{"compound": "B2 ScPd", "method": "RPBE + Boltzmann transport with electron-phonon scattering", "remark": "the same calculation in r2SCAN missed its lab check on Hall coefficients for a constant mean free path; the phonons aren't converged", "ordinary RH at 295 K (low-field limit, negative if electron-like) [×10⁻¹⁰ m³/C]": -0.348, "μ_Hall (T = 295 K, e-ph scattering only) [cm²/(V s)]": 3.3}
{"compound": "Si(111) covered by 1 ML H (one per top Si atom)", "system": "etch step (*Si)SiH2Cl → *SiH + SiHCl(g) (SiHCl leaving), 1.15 nm² supercell", "method": "ωB97M-V//r²SCAN+rVV10", "remark": "r2SCAN+rVV10 missed its lab check on barriers; the products lie above the transition state; the saddle covers only part of the step", "barrier height [eV]": 1.89, "max_(i<j) (Ej − Ei) along the reaction path, including desorption [eV]": 2.28}